Formula; Space group; Functional; Result
TaTiIr4; F-43m; GGA-PBEsol; enthalpy of formation -0.28 eV/atom
CsSrBr3; P1; revPBE+D3(BJ); calculated bandgap energy 4.45 eV